Formula, Symmetry, Case, Method, Remark, Electron affinity χ [eV], measured
rhombohedral Rb2K2CdP2, "R-3m, No. 166", "(11-20) surface, thickness t = 8.7 Å", PBEsol, -, 2.42, -
Mo2S2SeTe, -, "P substituting for Se in a sheet, 1 in 6", r²SCAN+rVV10, doubtful, 4.93, -
orthorhombic HfSnGe2O8, "Imm2, No. 44", "(100) surface, thickness t = 9.8 Å", SG4, -, 5.78, -
AsSeCl, -, "neutral point defect V_Cl in a sheet, 36-atom simulation cell", HSE06, doubtful, 4.89, -
rhombohedral ordered Ga0.2Al0.8As0.2Sb0.8, "R3m, No. 160", "(11-20) surface, thickness t = 4.3 Å", PBEsol, -, 3.80, -
InAl2PSb2, P3m1, "(11-20) surface, 10.7 Å film", rev-vdW-DF2, -, 4.31, -
Ba2Cu2O3, -, "film with its surfaces parallel to the (100) planes, thickness: approx. 13 Å, indexing: ordered cell, substitution: Ca for outermost Ba", rev-vdW-DF2, -, 2.75, -
gamma-CuI, "F-43m, No. 216", "(110) surface, thickness t = 12.6 Å", PBEsol, -, 3.07, CuI (F-43m): electron affinity 3 eV
trigonal Mn2GeI6, "P-31m, No. 162", "nanosheet, 2 layers thick", r²SCAN+rVV10, not the ground state, 3.50, -
rhombohedral Al2NP, "R3m, No. 160", "(11-20) surface, thickness t = 8.7 Å", HSE06, -, 3.92, -
orthorhombic PbO2, "Pnma, No. 62", "(001) surface, thickness t = 8.5 Å", AM05, "doubtful: the cells may differ in a second way, such as a distortion that only some of them made, so their differences needn't come from the stated change", 7.35, -
orthorhombic CsBi2F7, "Cmmm, No. 65", "(100) surface, thickness t = 10.9 Å", PBEsol, -, 3.02, -